DFT results

Task: estimate the hybrid DFT (HSE06) result for Th2ScCPO2 (R3m).
Answer: calculated least direct gap 1.50 eV

Q: What does hybrid DFT (HSE06) give for ZnScGaZrN4 (R3m)?
A: The calculated least direct gap is 3.37 eV and the calculated band gap with spin-orbit coupling is 2.33 eV.